{"compound": "cobalt nickel silicide CoNiSi2", "space_group": "Pmn21", "system": "(100) surface, d_slab = 6.3 Å", "method": "PBE", "mean distance to the closest neighbouring atom [Å]": 2.228, "geometric slab thickness excluding atomic radii [Å]": 4.574, "separation of the closest pair of atoms [Å]": 2.193}
{"compound": "TiV4Si3", "space_group": "I4/mcm", "system": "(101) surface, 8.5 Å film", "method": "PBE", "mean distance to the closest neighbouring atom [Å]": 2.459, "geometric slab thickness excluding atomic radii [Å]": 6.842, "separation of the closest pair of atoms [Å]": 2.391}
{"compound": "(010)-oriented InGaAsP surface", "space_group": "Pmc21", "system": "d_slab = 7.2 Å", "method": "PBE", "mean distance to the closest neighbouring atom [Å]": 2.498, "geometric slab thickness excluding atomic radii [Å]": 5.221, "separation of the closest pair of atoms [Å]": 2.462}
{"compound": "(100)-oriented Pb3SSe2 surface", "space_group": "Immm", "system": "d_slab = 6.4 Å", "method": "PBEsol", "mean distance to the closest neighbouring atom [Å]": 2.903, "geometric slab thickness excluding atomic radii [Å]": 4.152, "separation of the closest pair of atoms [Å]": 2.833}
{"compound": "AuAg intermetallic", "space_group": "P-6m2", "system": "(11-20) surface, d_slab = 7.3 Å", "method": "PBE", "mean distance to the closest neighbouring atom [Å]": 2.824, "geometric slab thickness excluding atomic radii [Å]": 5.730, "separation of the closest pair of atoms [Å]": 2.793}
{"compound": "RhCoPt2 intermetallic", "space_group": "C2/m", "system": "(010) surface, d_slab = 4.0 Å", "method": "PBEsol", "mean distance to the closest neighbouring atom [Å]": 2.517, "geometric slab thickness excluding atomic radii [Å]": 2.598, "separation of the closest pair of atoms [Å]": 2.269}
{"compound": "FeNi2 intermetallic", "space_group": "I4/mmm", "system": "(001) surface, d_slab = 5.3 Å", "method": "PBE", "mean distance to the closest neighbouring atom [Å]": 2.466, "geometric slab thickness excluding atomic radii [Å]": 3.417, "separation of the closest pair of atoms [Å]": 2.466}
{"compound": "silver rhodium oxide AgRhO2", "space_group": "P63/mmc", "system": "(10-10) surface, d_slab = 13.2 Å", "method": "PBEsol", "mean distance to the closest neighbouring atom [Å]": 2.030, "geometric slab thickness excluding atomic radii [Å]": 12.18, "separation of the closest pair of atoms [Å]": 1.971}
{"compound": "potassium lanthanum titanium oxide KLaTiO4", "space_group": "P4/nmm", "system": "(100) surface, d_slab = 7.6 Å", "method": "PBEsol", "mean distance to the closest neighbouring atom [Å]": 2.089, "geometric slab thickness excluding atomic radii [Å]": 6.057, "separation of the closest pair of atoms [Å]": 1.718}
{"compound": "ZnWO4 (zinc tungstate)", "space_group": "C2/c", "system": "2D form, layer number N = 1", "method": "PBE+D3(BJ)", "mean distance to the closest neighbouring atom [Å]": 1.856, "out-of-plane distance between the outermost atoms [Å]": 4.463, "length of lattice vector a [Å]": 4.796, "cell length b [Å]": 4.832}
{"compound": "WGeSi", "space_group": "Cmcm", "system": "(100) surface, 6.9 Å film", "method": "PBEsol", "mean distance to the closest neighbouring atom [Å]": 2.541, "geometric slab thickness excluding atomic radii [Å]": 4.998, "separation of the closest pair of atoms [Å]": 2.499}
{"compound": "Pd3CuSn4 intermetallic", "space_group": "P-3m1", "system": "(10-10) surface, d_slab = 7.1 Å", "method": "PBE", "mean distance to the closest neighbouring atom [Å]": 2.656, "geometric slab thickness excluding atomic radii [Å]": 5.581, "separation of the closest pair of atoms [Å]": 2.586}
{"compound": "(0001)-oriented β-tin nitride surface", "system": "d_slab = 5.2 Å", "method": "r²SCAN", "mean distance to the closest neighbouring atom [Å]": 2.005, "geometric slab thickness excluding atomic radii [Å]": 4.614, "separation of the closest pair of atoms [Å]": 1.941}
{"compound": "Li3Zn2SbO6", "space_group": "C2/m", "system": "(010) surface, 4.6 Å film", "method": "PBE", "mean distance to the closest neighbouring atom [Å]": 1.965, "geometric slab thickness excluding atomic radii [Å]": 2.821, "separation of the closest pair of atoms [Å]": 1.928}
{"compound": "gallium aluminum phosphide Ga3Al2P5", "space_group": "R3m", "system": "(11-20) surface, d_slab = 3.9 Å", "method": "PBE", "mean distance to the closest neighbouring atom [Å]": 2.304, "geometric slab thickness excluding atomic radii [Å]": 2.341, "separation of the closest pair of atoms [Å]": 2.302}
{"compound": "Sb2Te3 (antimony telluride)", "space_group": "Immm", "system": "(100) surface, d_slab = 6.5 Å", "method": "PBEsol", "mean distance to the closest neighbouring atom [Å]": 2.993, "geometric slab thickness excluding atomic radii [Å]": 5.792, "separation of the closest pair of atoms [Å]": 2.831}
{"compound": "(11-20)-oriented Ir2Pd2GeSi surface", "space_group": "P3m1", "system": "d_slab = 6.2 Å", "method": "PBE", "mean distance to the closest neighbouring atom [Å]": 2.434, "geometric slab thickness excluding atomic radii [Å]": 4.343, "separation of the closest pair of atoms [Å]": 2.349}
{"compound": "Sb3GaSe4Te2", "space_group": "Cm", "system": "2D form, layer number N = 1", "method": "PBE+D3(BJ)", "mean distance to the closest neighbouring atom [Å]": 2.776, "out-of-plane distance between the outermost atoms [Å]": 6.811, "length of lattice vector a [Å]": 4.027, "cell length b [Å]": 6.945}
{"compound": "sodium lithium carbide NaLiC2", "space_group": "Imm2", "system": "(100) surface, d_slab = 6.1 Å", "method": "PBE", "mean distance to the closest neighbouring atom [Å]": 1.814, "geometric slab thickness excluding atomic radii [Å]": 4.301, "separation of the closest pair of atoms [Å]": 1.261}
{"compound": "vacancy-ordered double perovskite cesium hexachlorotungstate(IV)", "space_group": "Fm-3m", "system": "(111) surface, d_slab = 18.3 Å", "method": "PBE", "mean distance to the closest neighbouring atom [Å]": 2.682, "geometric slab thickness excluding atomic radii [Å]": 15.03, "separation of the closest pair of atoms [Å]": 2.386}
{"compound": "CuZn3 intermetallic", "space_group": "P63/mmc", "system": "(0001) surface, d_slab = 4.3 Å", "method": "PBE", "mean distance to the closest neighbouring atom [Å]": 2.701, "geometric slab thickness excluding atomic radii [Å]": 2.369, "separation of the closest pair of atoms [Å]": 2.701}
{"compound": "(11-20)-oriented TiWCP surface", "space_group": "R3m", "system": "d_slab = 6.3 Å", "method": "PBEsol", "mean distance to the closest neighbouring atom [Å]": 2.161, "geometric slab thickness excluding atomic radii [Å]": 5.251, "separation of the closest pair of atoms [Å]": 2.052}
{"compound": "BaAl4 intermetallic", "system": "(100) thin film, about 9 Å thick, with indium in place of the outermost aluminum", "method": "PBE", "mean distance to the closest neighbouring atom [Å]": 2.918, "out-of-plane distance between the outermost atoms [Å]": 7.541, "substituent–host nearest-neighbor distance in the film [Å]": 2.884}
{"compound": "rhombohedral antimony selenide", "system": "2D form, 2 ML", "method": "PBE+D3(BJ)", "mean distance to the closest neighbouring atom [Å]": 2.830, "out-of-plane distance between the outermost atoms [Å]": 16.28, "mean layer spacing [Å]": 9.409}
{"compound": "TiSi (titanium monosilicide)", "space_group": "Cmmm", "system": "(100) surface, d_slab = 3.6 Å", "method": "PBEsol", "mean distance to the closest neighbouring atom [Å]": 2.661, "geometric slab thickness excluding atomic radii [Å]": 2.006, "separation of the closest pair of atoms [Å]": 2.661}
{"compound": "MnFe6 intermetallic", "space_group": "C2/m", "system": "(100) surface, d_slab = 4.4 Å", "method": "PBE", "mean distance to the closest neighbouring atom [Å]": 2.420, "geometric slab thickness excluding atomic radii [Å]": 3.661, "separation of the closest pair of atoms [Å]": 2.376}
{"compound": "titanium nickel germanide TiNiGe2", "space_group": "Pmn21", "system": "(100) surface, d_slab = 5.8 Å", "method": "PBEsol", "mean distance to the closest neighbouring atom [Å]": 2.477, "geometric slab thickness excluding atomic radii [Å]": 4.315, "separation of the closest pair of atoms [Å]": 2.346}
{"compound": "NiAl2", "space_group": "C2/m", "system": "(100) surface, 18.9 Å film", "method": "PBEsol", "mean distance to the closest neighbouring atom [Å]": 2.485, "geometric slab thickness excluding atomic radii [Å]": 17.29, "separation of the closest pair of atoms [Å]": 2.446}
{"compound": "(110)-oriented MgHf2N3I surface", "space_group": "P4/mmm", "system": "d_slab = 11.2 Å", "method": "PBE", "mean distance to the closest neighbouring atom [Å]": 2.304, "geometric slab thickness excluding atomic radii [Å]": 11.71, "separation of the closest pair of atoms [Å]": 2.113}
{"compound": "(11-20)-oriented Hg2Zn2Se2TeS surface", "space_group": "R3m", "system": "d_slab = 8.6 Å", "method": "PBE", "mean distance to the closest neighbouring atom [Å]": 2.480, "geometric slab thickness excluding atomic radii [Å]": 7.150, "separation of the closest pair of atoms [Å]": 2.318}
{"compound": "(11-20)-oriented ferroelectric lithium niobate surface", "space_group": "R3c", "system": "d_slab = 7.7 Å", "method": "PBEsol", "mean distance to the closest neighbouring atom [Å]": 1.875, "geometric slab thickness excluding atomic radii [Å]": 7.932, "separation of the closest pair of atoms [Å]": 1.756}
{"compound": "(001)-oriented NiSeS surface", "space_group": "P21/c", "system": "d_slab = 8.6 Å", "method": "PBEsol", "mean distance to the closest neighbouring atom [Å]": 2.266, "geometric slab thickness excluding atomic radii [Å]": 7.420, "separation of the closest pair of atoms [Å]": 2.119}